Calculated properties

compound & symmetry & case & method & result \\
\hline
PbO & - & isolated sheet & DFT (PBEsol) & mean nearest-neighbour distance 2.226 Å; height difference Δz between the highest and lowest atoms 2.770 Å; a-axis length 3.487 Å \\
Ag$_2$Sr & #227 & cell parameters taken from NaAg$_2$ & DFT (PBE) & mean nearest-neighbour distance 2.998 Å; Sr-site bond length averaged over the 16 nearest neighbours 3.361 Å \\
Sn3GeO8 & Pmmm & +2.25% shear strain between [001] and [010] & DFT (PBE) & mean nearest-neighbour distance 2.023 Å; shortest Sn–X distance (X in the first shell) 2.046 Å; distance from Sn to its farthest first-shell neighbor 2.151 Å \\
PtSnTe$_4$ & - & isolated sheet, biaxial in-plane strain ε = +1.2% & DFT (PBEsol) & mean nearest-neighbour distance 2.732 Å; height difference Δz between the highest and lowest atoms 3.251 Å; shortest Pt–X distance (X in the first shell) 2.693 Å; distance from Pt to its farthest first-shell neighbor 2.694 Å \\